cleavage of the Si–Ge bond by HF in water for the SiF3-GeH3 cluster model of SiGe, 3 further explicit waters, etchant at 1 mol/L, associative path by ωB97M-V/SMD//B3LYP-D4 (remark: this method missed its lab check) => Gibbs free energy of the reactant complex relative to the separated reactants at 25 °C 31.9 kJ/mol, relative Gibbs free energy of TS1 (Si-F bond forming and 2 H transfers, 25 °C, separated reactants set to zero) 36.5 kJ/mol, Gibbs free energy of the first intermediate (adduct) relative to the separated reactants at 25 °C 7.1 kJ/mol, Gibbs energy of the Si–Ge cleavage transition state (TS2) at 25 °C measured from the reactants at infinite separation 87.7 kJ/mol, second-intermediate free energy referenced to the free reactants (bond broken, entering group bonded to the centre, 25 °C) 70.3 kJ/mol, Gibbs energy ΔG at 25 °C of the third TS referenced to the separated reactants (Si–O bond formation accompanied by 2 hydrogen transfers) 77.0 kJ/mol
the aqueous cleavage of the Si-Si bond of Si(SiH3)(OH)F-SiH3 (a cluster model of silicon) by water, 3 further explicit waters, in pure water, associative path by ωB97M-V/SMD//B3LYP-D4 (remark: this method missed its lab check) => Gibbs free energy of the reactant complex relative to the separated reactants at 25 °C 13.2 kJ/mol, relative Gibbs free energy of TS1 (Si-O bond forming and 2 H transfers, 25 °C, separated reactants set to zero) 59.9 kJ/mol, Gibbs energy of the addition intermediate at 25 °C measured from the isolated reactants 58.6 kJ/mol, ΔG(25 °C) for separated reactants → TS2 (3 H transfers accompanying Si–Si cleavage) 80.4 kJ/mol, G_rel of the product complex (25 °C, reference: infinitely separated reactants) -109.8 kJ/mol
the aqueous cleavage of the Si-N bond of Si(NHSiH3)F2-NHSiH3 (a cluster model of silicon nitride) by H3PO4, 3 further explicit waters, etchant at 1 mol/L, associative path by PBE0-D3(BJ)/SMD//B3LYP-D4 (remark: this method missed its lab check) => Gibbs free energy of the reactant complex relative to the separated reactants at 25 °C 26.7 kJ/mol, free energy of the Si–O bond-forming transition state TS1 relative to the isolated reactants at 25 °C 34.3 kJ/mol, Gibbs free energy of the first intermediate (adduct) relative to the separated reactants at 25 °C 29.0 kJ/mol, free energy of the second transition state (2 hydrogen transfers) with respect to the isolated reactants at 25 °C 27.3 kJ/mol, ΔG(separated reactants → adduct Int2) at 25 °C -2.5 kJ/mol, Gibbs free energy of TS3 (Si-N bond cleavage) relative to the separated reactants at 25 °C 13.3 kJ/mol
the aqueous cleavage of the Ge-Si bond of GeH(GeH3)2-SiH3 (a cluster model of SiGe) by HF, 3 further explicit waters, etchant at 1 mol/L, direct path with no adduct by PBE0-D3(BJ)/SMD//B3LYP-D4 (remark: this method missed its lab check) => Gibbs free energy of the reactant complex relative to the separated reactants at 25 °C 25.8 kJ/mol, free energy of activation (ΔG‡) measured from the separate reactants for Ge-Si bond rupture accompanied by Ge-F bond formation and hydrogen transfer at 25 °C 196.9 kJ/mol, G_rel of the product complex (25 °C, reference: infinitely separated reactants) 42.7 kJ/mol
aqueous cleavage of the Si-N bond of Si(NH2)3-NHSiH3 (a cluster model of silicon nitride) by water (helped by NH4⁺), 3 further explicit waters, etchant at 1 mol/L, associative path by r²SCAN-D4/SMD//B3LYP-D4 (remark: this method missed its lab check) => Gibbs free energy of the reactant complex relative to the separated reactants at 25 °C 7.6 kJ/mol, Gibbs free energy of the first transition state (Si-O bond formation and H transfer) relative to the separated reactants at 25 °C 37.5 kJ/mol, Gibbs free energy of the first intermediate (adduct) relative to the separated reactants at 25 °C -16.8 kJ/mol, relative free energy of the second transition structure (H transfer) at 25 °C, with the sum of the isolated reactants set to zero -12.0 kJ/mol, ΔG(separated reactants → adduct Int2) at 25 °C -36.4 kJ/mol, G(INT3, adduct) − G(separated reactants) at 25 °C -31.1 kJ/mol
hydrolysis of the Si–Cl bond of SiCl3-Cl in water, 3 further explicit waters, in pure water, associative path by DLPNO-CCSD(T)/CBS//B3LYP-D4 plus ωB97M-V/SMD solvation (remark: this method missed its lab check) => Gibbs free energy of the reactant complex relative to the separated reactants at 25 °C 28.4 kJ/mol, free energy of the Si–O bond-forming transition state TS1 relative to the isolated reactants at 25 °C 51.3 kJ/mol, Gibbs free energy of the first intermediate (adduct) relative to the separated reactants at 25 °C 23.1 kJ/mol, relative free energy of the second transition structure (H transfer) at 25 °C, with the sum of the isolated reactants set to zero 31.4 kJ/mol, ΔG(separated reactants → adduct Int2) at 25 °C 15.6 kJ/mol, Gibbs free energy of TS3 (Si-Cl bond cleavage) relative to the separated reactants at 25 °C 19.1 kJ/mol
cleavage of the Ge–O bond by H2SO4 in water for the Ge(OH)3-OGe(OH)3 cluster model of GeO2, 3 further explicit waters, etchant at 1 mol/L, its parts already together, associative path by ωB97M-V/SMD//B3LYP-D4 (remark: this method missed its lab check) => Gibbs free energy of the reactant complex relative to the separated reactants at 25 °C 8.4 kJ/mol, Gibbs free energy of the first transition state (Ge-O bond formation and H transfer) relative to the separated reactants at 25 °C 29.1 kJ/mol, Gibbs free energy of the first intermediate (adduct) relative to the separated reactants at 25 °C 8.4 kJ/mol, ΔG(separated reactants → adduct Int2) at 25 °C 28.6 kJ/mol, G(INT3, adduct) − G(separated reactants) at 25 °C 34.0 kJ/mol, G_rel of the product complex (25 °C, reference: infinitely separated reactants) 21.3 kJ/mol
ethylenediamine-assisted hydrolysis of the Si–N bond in the silicon nitride cluster model Si(OH)3-NHSiH3 in aqueous solution, 3 further explicit waters, etchant at 1 mol/L, associative path by ωB97M-V/C-PCM//B3LYP-D4 (remark: this method missed its lab check) => Gibbs free energy of the reactant complex relative to the separated reactants at 25 °C 6.9 kJ/mol, Gibbs free energy of the first transition state (Si-O bond formation and H transfer) relative to the separated reactants at 25 °C 50.7 kJ/mol, Gibbs free energy of the first intermediate (adduct) relative to the separated reactants at 25 °C 39.4 kJ/mol, relative free energy of the second transition structure (H transfer) at 25 °C, with the sum of the isolated reactants set to zero 67.1 kJ/mol, ΔG(separated reactants → adduct Int2) at 25 °C 25.1 kJ/mol, Gibbs free energy of TS3 (Si-N bond cleavage) relative to the separated reactants at 25 °C 24.8 kJ/mol